Crystal & Symmetry & System & Method & Remark & Result \\
\hline
K2SnSe3 & P-1 & -1.5% biaxial strain in the (001) plane & PET-OMAD-S (machine-learned potential) & - & elastic strain energy 1.001 meV per atom; average of the two in-plane principal stresses (tension taken as positive) -0.338 GPa \\
C54-TiSi2 & - & -1.2% uniaxial strain along [001] & DFT (PBEsol) & doubtful & elastic strain energy 2.498 meV per atom \\
InGaS2Se & Cm & +2.25% biaxial strain in the (001) plane, other dimensions held & r2SCAN+SOC & - & elastic strain energy 6.048 meV per atom; average of the two in-plane principal stresses (tension taken as positive) 1.619 GPa \\
MnFe2 & Cmcm & -2.4% biaxial strain in the (100) plane & MEAM (force field) & - & elastic strain energy 7.685 meV per atom; average of the two in-plane principal stresses (tension taken as positive) -4.160 GPa \\
monoclinic AgCNS & - & +3% shear strain between [010] and [100] & DFT (LDA) & - & elastic strain energy 1.168 meV per atom; shear stress τ 0.784 GPa \\
La2FeAlO6 & I4/m & +3% biaxial strain in the (001) plane, other dimensions held & SevenNet-0 (machine-learned potential) & not the ground state & elastic strain energy 21.75 meV per atom; average of the two in-plane principal stresses (tension taken as positive) 9.279 GPa \\
SrZnO2 & R-3m & +2.4% biaxial strain in the (0001) plane & rigid-ion Morse (force field) & doubtful: it relaxed to a cell whose proportions differ from the given one's by over 8% & elastic strain energy 4.297 meV per atom; average of the two in-plane principal stresses (tension taken as positive) 1.406 GPa \\
RbMgAgTe2 & I-4m2 & +1% uniaxial strain along [001] & DFT (LDA) & - & elastic strain energy 0.303 meV per atom; uniaxial stress (tension positive) 0.357 GPa \\
InN & F-43m & -1.2% biaxial strain in the (001) plane & vdW-DF3-opt1 & - & elastic strain energy 2.004 meV per atom; average of the two in-plane principal stresses (tension taken as positive) -1.621 GPa \\
WC-type HfS & P-6m2 & +2.4% biaxial strain in the (11-20) plane & PET-MAD-S 1.6 (machine-learned potential) & - & elastic strain energy 18.31 meV per atom; average of the two in-plane principal stresses (tension taken as positive) 6.949 GPa \\
cubic perovskite SrSiO3 & - & +3% uniaxial strain along [110], other dimensions held & MACE-MPA-0+D3(BJ) (machine-learned potential) & - & elastic strain energy 12.21 meV per atom; uniaxial stress (tension positive) 12.66 GPa \\
YAlO3 & Pnma & -2.4% biaxial strain in the (001) plane & mBEEF & - & elastic strain energy 14.92 meV per atom; average of the two in-plane principal stresses (tension taken as positive) -9.911 GPa \\